{"formula": "La4SnSbSe2", "sg": "P2/m, no. 10", "xc": "r2SCAN", "lattice constant a [Å]": 7.743, "lattice constant b [Å]": 4.517, "lattice constant c [Å]": 7.826}
{"formula": "NbMo3S3Se5", "sg": "Cm, no. 8", "xc": "r²SCAN+rVV10", "lattice constant a [Å]": 26.13, "lattice constant b [Å]": 3.302, "lattice constant c [Å]": 5.713}